{"formula": "Pd2Pt3Fe4", "sg": "C2/m", "xc": "PBEsol+DMFT", "max. long-lived d moment (PM state) [Bohr magnetons]": 2.776, "largest instantaneous d-shell moment m_inst [Bohr magnetons]": 2.937}
{"formula": "double perovskite strontium aluminum niobate", "case": "In at the Sr position, substituted fraction x = 1/8", "xc": "r²SCAN", "substitutional energy [eV]": 6.10}
{"formula": "Ni3CoZr4", "sg": "Pmm2", "xc": "r²SCAN", "density of states within about 0.4 eV of the Fermi energy [states/eV per atom]": 0.718}
{"formula": "Ag4InBi", "sg": "F-43m", "case": "Cd substituting for In, 1 in 4", "xc": "MS0", "remark": "doubtful", "substitutional energy [eV]": 0.21}
{"formula": "ordered Sb2S0.5Te2.5", "sg": "C2/m", "case": "ultrathin sheet, 1L nanosheet", "xc": "DFT-LDA", "ionization potential (IP) [eV]": 5.06}
{"formula": "ordered Ta0.75Nb0.25W", "sg": "I4mm", "xc": "WC", "remark": "doubtful: it includes the strain energy of another functional's geometry", "E_mix (ref. NbW and TaW, both P4/nmm) [meV per atom]": -0.291}
{"formula": "Ta2PdTe6", "sg": "C2/m", "case": "ultrathin sheet, 1L nanosheet", "xc": "HSE", "calculated band gap E_g [eV]": 0.00}
{"formula": "W7Ti2", "sg": "P-3m1", "case": "Ta at the W position (next to 4 Ti and 10 W), substituted fraction x = 1/28", "xc": "GGA-PBEsol", "substitutional energy [eV]": 0.16}